First-principles data

| crystal | symmetry | system | functional | remark | cell spin magnetic moment [μ_B] | largest single-site spin moment (m_max) [μ_B] |
|---|---|---|---|---|---|---|
| Rb3KH2F2 | I4/mmm, tetragonal | neutral hydrogen vacancy, 32-site supercell | r2SCAN+D3(BJ)-ATM | - | 1 | 0.019 |
| LiCl | P6_3mc, hexagonal | tellurium on the chlorine site, 1 out of 24 | WC | - | 1 | 0.722 |
| InGaO3 | R3c | Cd substituting for In, 12.5% Cd | PBEsol | - | 0.999 | 0.097 |
| KIF4 | Fmmm, orthorhombic | selenium on the iodine site, 1 out of 4 | PBEsol | - | 1 | 0.366 |
| GeSiO4 | I-4, tetragonal | aluminum on the germanium site, 1 out of 5 | PBE | - | 1 | 0.137 |
| ScAl3O6 | R3 | N substituting for O (site 1 of 2), 1 in 24 | r2SCAN+rVV10 | - | 1 | 0.597 |
| In2AsSb | P3m1 | Sn substituting for Sb (site 1 of 3), 1 in 9 | PBEsol | doubtful | 0.303 | 0.024 |
| Sr2NiWO6 | I4/m | N substituting for O (6-fold site), 1 in 18 | PBEsol | doubtful | 5 | 1.424 |
| spherocobaltite (CoCO3) | - | boron on the carbon site, 25% B-doped | r2SCAN | not the ground state | 13 | 2.906 |
| D019 NbCo3 | - | titanium on the niobium site, 1 out of 6 | rVV10 | - | 0.012 | 0.001 |
| HfZrO4 | Pban, orthorhombic | neutral zirconium vacancy, 24-site supercell | PBE | - | 4 | 0.570 |
| rutile MgF2 | P4_2/mnm, tetragonal | copper on the magnesium site, (001)-oriented, in-plane biaxial strain of -2.4%, 1 of 8 sites doped | PBEsol | - | 1 | 0.750 |
| double perovskite Ba2CoWO6 | - | indium on the cobalt site, 1 out of 4 | PBEsol | - | 8.001 | 2.453 |
| In4Se3S | C2/m, monoclinic | lead on the indium site (site 4 of 4), 6.25% Pb-doped | PBE+D3(BJ) | doubtful: the moment doesn't fit the electron count, so bands are partly filled on this k-mesh | 0.766 | 0.104 |
| TaNbO5 | Pm, monoclinic | hafnium on the tantalum site, 1 out of 4 | PBE | doubtful | 0.219 | 0.018 |
| InGaCdO4 | R3m, rhombohedral | neutral indium vacancy, 28-site supercell | PBE | - | 3 | 0.399 |